| Compound | Space group | Case | Method | Result |
|---|---|---|---|---|
| MgSc₄RuGa₂ intermetallic | R3̄m | neutral vacancy on the Sc sublattice (VSc) (14-fold site), 32-atom simulation cell, with respect to the elemental phases | MACE-MPA-0 (machine-learned potential) | formation energy 2.46 eV |
| ZrTi2SnSe8 | - | neutral Ti vacancy in a sheet, 24-atom cell | mTASK | electron affinity 5.18 eV |
| Ru₄IrNiAl₄ intermetallic | P4mm | (110)-oriented surface, 4.1 Å thick film | DFT-r2SCAN | mean distance to the nearest neighbour 2.513 Å; distance between the film's outermost nuclei 2.801 Å; shortest distance between two atoms 2.441 Å |
| SrPd₂GeP | I4mm | Pt on the Pd site (PtPd), sublattice concentration 1/10 | DFT-PBEsol | density of states within about 0.4 eV of the Fermi level 0.490 states/eV per atom |